| compound | symmetry | method | theoretical band gap [eV] |
|---|---|---|---|
| copper zinc gallium sulfide CuZn10GaS12 | P31m | an optimally tuned hybrid with spin-orbit coupling | 2.24 |